Calculated properties

MgZn3S4 (Cm), (010) surface, 7.7 Å film by r2SCAN => surface formation energy 0.51 J/m^2
BaSi4O9 (P-6c2), Ti substituting for Si (4-fold site), 1 in 8 by OFR2 (remark: doubtful: it includes the strain energy of another functional's geometry) => substitutional energy -0.60 eV
Nb2CuC (P63/mmc), (11-20) surface, 7.8 Å film by N12 => density of electronic states g(E) within roughly 0.2 eV on either side of the Fermi level 0.751 states/eV per atom
BaCu2In (R-3m), Sn substituting for In, 1 in 8 by PBEsol => substitutional energy -0.47 eV
Ir4Co5 (I4/mmm), (100) surface, 7.7 Å film by PBEsol => density of electronic states g(E) within roughly 0.2 eV on either side of the Fermi level 1.363 states/eV per atom, degree of spin polarisation around E$_{F}$ -12.39 %, maximum atom-resolved spin moment 1.914 Bohr magnetons
1T-TiTe$_{2}$, Nb at the Ti position, 1 of 9 replaced by mBEEF => density of electronic states g(E) within roughly 0.4 eV on either side of the Fermi level 0.478 states/eV per atom
NiScMg (P4/mmm), neutral O interstitial, 24 atoms/cell by PBEsol => density of electronic states g(E) within roughly 0.4 eV on either side of the Fermi level 0.604 states/eV per atom
YZr4Ru5 (P4/mmm) by r²SCAN+SOC (remark: doubtful: it includes the strain energy of another functional's geometry) => heat of formation -0.67 eV atom⁻¹
Mg6InSn (P4/mmm), Tl substituting for In, 1 in 8 by r2SCAN => cell length a 4.457 angstrom, cell parameter along the c axis 8.969 angstrom, ⟨d$_{NN}$⟩ (dopant site, 12-fold coordination) 3.160 angstrom, volume change per atom 0.036 %
PdCs$_{2}$TeO$_{6}$ (11$\bar{2}$0) surface (P$\bar{3}$m1), 12.8 Å thick film by PBEsol => surface formation energy 0.24 J/m^2
Co$_{2}$Ir$_{3}$Ru$_{2}$ (001) surface (C2/m), 15.6 Å thick film by PBEsol => WF 5.44 eV
In2AlTe4 (I-42m) by HISS+SOC => density of electronic states g(E) within roughly 0.4 eV on either side of the Fermi level 0.257 states/eV per atom
Rh$_{2}$SrP$_{2}$ (P3$_{2}$21), Fe at the Rh position (site 2 of 2), 1 of 12 replaced by LDA (remark: doubtful: it includes the strain energy of another functional's geometry) => substitutional energy 0.52 eV
PdSc$_{2}$ (Fd$\bar{3}$m), Lu at the Sc position (14-fold site), 1 of 16 replaced by SevenNet-0+D3(BJ) (machine-learned potential) => substitutional energy 0.11 eV
ordered GaAs$_{0.75}$Sb$_{0.25}$ (I$\bar{4}$2m) by HSE06 => calculated largest energy gap near the Fermi level 1.017 eV, calculated HOMO-LUMO energy gap ΔE$_{HL}$ 1.017 eV; vs experimental value: GaAs0.75Sb0.25 (alloy, F-43m): band gap 1.08 eV (film, 300 K, photoemission)
Sn$_{3}$CuAu (100) surface (P$\bar{1}$), 7.7 Å thick film by HSEsol => WF 4.24 eV
Pd$_{4}$Ti (110) surface (I4/m), 13.1 Å thick film by HSE06 => WF 4.23 eV
Na$_{3}$Ba$_{3}$As$_{2}$Bi (10$\bar{1}$0) surface (P$\bar{6}$2m), 21.2 Å thick film by HSE06 => calculated E$_{g}$ (direct) 0.790 eV
Mg3PtGa3Ge2 (P-62m) by r²SCAN+D3(BJ) => density of electronic states g(E) within roughly 0.2 eV on either side of the Fermi level 0.165 states/eV per atom
Co$_{7}$Rh$_{3}$ (110) surface (Amm2), 7.8 Å thick film by r2SCAN => density of electronic states g(E) within roughly 0.2 eV on either side of the Fermi level 0.762 states/eV per atom, degree of spin polarisation around E$_{F}$ -60.91 %, maximum atom-resolved spin moment 2.206 Bohr magnetons
EuAuAs (P63/mmc), (11-20) surface, 6.6 Å film by PBEsol => magnetization M 2.30 μB per atom
TaFeRa$_{2}$O$_{6}$ (Fm$\bar{3}$m), neutral Fe vacancy, 40-atom supercell, elemental reference states by r2SCAN (remark: not the ground state) => defect formation energy 8.07 eV
M-type TaGdO$_{4}$, F at the O position (4-fold site), F doping level: 12.5% by DSH => calculated largest energy gap near the Fermi level 4.792 eV, calculated HOMO-LUMO energy gap ΔE$_{HL}$ 1.603 eV, maximum atom-resolved spin moment 6.977 Bohr magnetons
Ca6Mg5Al (Immm), (001) surface, 8.2 Å film by PBEsol => surface formation energy 0.67 J/m^2
K3TeH (Pm-3m) by HSE06 => calculated largest energy gap near the Fermi level 3.862 eV, calculated HOMO-LUMO energy gap ΔE$_{HL}$ 3.862 eV
CoCrTi$_{2}$ (Fm$\bar{3}$m) by r2SCAN (remark: doubtful) => elastic modulus C$_{12}$ 72.40 GPa, elastic modulus C$_{44}$ 72.87 GPa, maximum atom-resolved spin moment 2.521 Bohr magnetons, Poisson's ratio (Voigt–Reuss–Hill average) 0.255, polycrystalline P-wave velocity 5.447 km/s, polycrystalline shear wave velocity 3.123 km/s
ZnCu$_{2}$SiSSe$_{3}$ (010) surface (Cm), 11.5 Å thick film by HSE06 => calculated band gap E$_{g}$ 2.20 eV
hcp Al (10$\bar{1}$1) surface, 6.5 Å thick film by r²SCAN+D3(BJ)-ATM => WF 4.17 eV; vs experimental value: Al (phase not stated): work function 4.2 eV (mean of literature values)
Ni$_{2}$SrSi$_{2}$ (101) surface (I4/mmm), 11.2 Å thick film by HISS => calculated band gap E$_{g}$ 0.00 eV
Ag2CrGaF8 (Cmmm), (010) surface, 11.4 Å film by LDA => E$_{vac}$ − E$_{CBM}$ 5.44 eV
Ca4H2F2Br3Cl (Fmm2) by HSE06+D3(BJ) => bulk modulus 36 GPa
ZnAgTi$_{4}$ (110) surface (P4/mmm), 4.2 Å thick film by BEEF-vdW => calculated band gap E$_{g}$ 0.00 eV